Simulation summary

Q: What does LDA give for VS2 (space group #164) (ε_biax = +2.4% in the (0001) plane)?
A: The lowest zone-centre optic mode frequency (negative when imaginary) is 247.4 cm-1.

Task: estimate the PBEsol result for ordered Ba0.5Sr0.5ZrO3 (space group #225).
Answer: lowest zone-centre optic mode frequency (negative when imaginary) -145.4 cm-1

Q: What does PET-OMat-S (machine-learned potential) give for Hf2GdGe2 (space group #139)?
A: The lowest zone-centre optic mode frequency (negative when imaginary) is 86.82 cm-1.

Task: estimate the PBEsol result for Ag2S (space group #63).
Answer: lowest zone-centre optic mode frequency (negative when imaginary) 27.83 cm-1

Task: estimate the LDA result for AlIn2As2Sb (space group #156) (external pressure of 1 GPa).
Answer: lowest zone-centre optic mode frequency (negative when imaginary) 33.49 cm-1

Q: What does PET-OMat-S (machine-learned potential) give for TiTaWAl9 (space group Fmm2)?
A: The lowest zone-centre optic mode frequency (negative when imaginary) is 88.59 cm-1.

Task: estimate the PBEsol result for wurtzite InAs (space group #186) (ε_biax = +0.5% in the (0001) plane).
Answer: lowest zone-centre optic mode frequency (negative when imaginary) 38.08 cm-1

Task: estimate the MACE-MPA-0+D3(BJ) (machine-learned potential) result for BeCd2HgSe4 (space group Pmm2).
Answer: lowest zone-centre optic mode frequency (negative when imaginary) 17.74 cm-1

Q: What does PBE give for ordered Ge0.125Si0.875 (space group #215) (+2% [111] uniaxial strain)?
A: The lowest zone-centre optic mode frequency (negative when imaginary) is 120.5 cm-1.

Task: estimate the LDA result for hexagonal GeSb4Te7 (ε_biax = -2.4% in the (0001) plane).
Answer: lowest zone-centre optic mode frequency (negative when imaginary) 20.38 cm-1

Task: estimate the PET-OMat-S (machine-learned potential) result for Al8ZrCa (space group #12).
Answer: lowest zone-centre optic mode frequency (negative when imaginary) 63.20 cm-1

Task: estimate the PBEsol result for ordered Sn0.25Si0.75O2 (space group #65).
Answer: lowest zone-centre optic mode frequency (negative when imaginary) 172.9 cm-1

Task: estimate the PET-OMAD-S (machine-learned potential) result for WGa3Sc3O12 (space group #146).
Answer: lowest zone-centre optic mode frequency (negative when imaginary) 79.92 cm-1

Task: estimate the PBE result for HfZrO4 (space group P-4m2) (on the lattice of HfGeO4).
Answer: lowest zone-centre optic mode frequency (negative when imaginary) 102.0 cm-1, average ε_∞ 5.207, orientationally averaged refractive index in the long-wavelength limit 2.282 and birefringence n_∥ − n_⊥ relative to the optic axis -0.048

Task: estimate the SevenNet-l3i5 (machine-learned potential) result for Hf3TiO8 (space group I-42m).
Answer: lowest zone-centre optic mode frequency (negative when imaginary) 32.76 cm-1

Q: What does PET-OMat-S (machine-learned potential) give for Cd2Li (space group #191)?
A: The lowest zone-centre optic mode frequency (negative when imaginary) is -25.67 cm-1.